- gamma-TeO2, +4.5% shear strain between [010] and [100]: HSE06 (remark: doubtful: two programs disagree under PBEsol) hole mass (harmonic mean over directions) 3.031 m_e
- Mg3HgS4 (Pmm2): M11-L (remark: doubtful) hole mass (harmonic mean over directions) 1.055 m_e
- rhombohedral Pb4CdS2Se3 (R-3m), on the lattice of Pb4MgS2Se3: AM05+U hole mass (harmonic mean over directions) 0.181 m_e
- Li2C2N2SeS (Pm): HLE16 (remark: doubtful) hole mass (harmonic mean over directions) 2.148 m_e